Simulation summary

wurtzite AlN in P63mc, Ag on Al's site, charge +1, spin 3/2, about C3v symmetry, nucleus: N with 4 Al at 1.87 to 1.90 Å, 4.8 Å from the atom with the most spin, mean of 6 alike by hybrid DFT (HSE06) => a_iso(¹⁴N) 0.77 MHz, ¹⁴N anisotropic hyperfine constant b (A∥ = a + 2b) 0.65 MHz, ¹⁴N quadrupole coupling constant e²qQ/h -0.05 MHz, atomic spin population (Voronoi partitioning) 0.032 electrons, atomic s spin population ρ_s (PAW sphere) 0.001 electrons, integrated p spin density inside the atomic PAW sphere 0.024 electrons
gallium(III) nitride (GaN), substitutional tantalum impurity at the gallium site, charge +1, spin 1/2, about Cs symmetry, nucleus: N with 3 Ga at 1.97 to 1.98 Å and 1 Ta at 2.02 Å, 2.02 Å from the atom with the most spin by hybrid DFT (HSE06) => a_iso(¹⁴N) -3.27 MHz, ¹⁴N anisotropic hyperfine constant b (A∥ = a + 2b) 1.66 MHz, ¹⁴N quadrupole coupling constant e²qQ/h -1.08 MHz, asymmetry parameter η 0.58, atomic spin population (Voronoi partitioning) 0.046 electrons, atomic s spin population ρ_s (PAW sphere) -0.001 electrons
h-BN in P63/mmc, B on N's site next to Be on B's site, at the measured lattice, charge 0, spin 1/2, about Cs symmetry, nucleus: N with 3 B at 1.41 to 1.46 Å, 2.66 Å from the atom with the most spin, mean of 2 alike by DD-PBE0 on HSE06 geometries => a_iso(¹⁴N) 0.85 MHz, ¹⁴N anisotropic hyperfine constant b (A∥ = a + 2b) 1.62 MHz, atomic spin population (Voronoi partitioning) 0.029 electrons
Si2N2O in Cmc21, Al on Si's site next to N on O's site, charge 0, spin 1, about C1 symmetry, nucleus: N with 3 Si at 1.70 to 1.74 Å, 2.73 Å from the atom with the most spin by PBEsol on HSE06 geometries => a_iso(¹⁴N) 3.26 MHz, ¹⁴N anisotropic hyperfine constant b (A∥ = a + 2b) 2.32 MHz, ¹⁴N quadrupole coupling constant e²qQ/h -1.60 MHz, atomic spin population (Voronoi partitioning) 0.085 electrons